## YScSi2O7 (space group C2/m), C2 order with 67% unlike pairs
SevenNet-0 (machine-learned potential) results
bulk modulus K: 139 GPa

## ordered MgTe0.5S0.5 (space group P4/mmm)
GGA-PBE results
bulk modulus K: 56 GPa

## Ti3Co3GeSi2 (space group P-6)
SevenNet-0 (machine-learned potential) results
bulk modulus K: 167 GPa

## TiInN2 (space group P4/mmm)
r²SCAN results
bulk modulus K: 222 GPa

## Au3Ag (space group Pm-3m), on the lattice of Au3Zn
DFT-LDA results
bulk modulus K: 217 GPa

## ZrCr2N3 (space group I4/mmm)
GGA-PBEsol results
remark: not the ground state
bulk modulus K: 242 GPa

## wurtzite InSb, started as Cmc21
vdW-DF-C09 results
bulk modulus K: 42 GPa
experiment: InSb (zincblende, F-43m): bulk modulus = 47.4 GPa

## AgCo2Sn (space group Pmm2)
MACE-MPA-0 (machine-learned potential) results
bulk modulus K: 98 GPa

## Li4Cr3NiO8 (space group R-3m)
PET-OMat-S (machine-learned potential) results
remark: not the ground state
bulk modulus K: 122 GPa

## MoTaS4 (space group P-6m2)
r2SCAN+D3(BJ) results
bulk modulus K: 58 GPa

## SnSiO3 (space group Pm-3m)
MACE-MPA-0 (machine-learned potential) results
bulk modulus K: 185 GPa

## ordered Rb1.5K1.5CuO (space group P-4m2)
AM05 results
bulk modulus K: 20 GPa

## KNaPdH4 (space group I-4m2)
PET-OMAD-S (machine-learned potential) results
bulk modulus K: 18 GPa

## FePt2Ni (space group Pmmm)
SevenNet-l3i5 (machine-learned potential) results
bulk modulus K: 182 GPa

## ordered PbS0.5Se0.5 (space group P2_1/m)
MACE-MPA-0 (machine-learned potential) results
bulk modulus K: 46 GPa

## ordered In0.5Sc0.5N (space group P3m1)
MACE-MPA-0 (machine-learned potential) results
bulk modulus K: 170 GPa